Computed values

We ran r2SCAN+rVV10 on rhombohedral BrGeLa (R-3m, No. 166) and found that its cell volume per atom is 29.2 Å3/atom.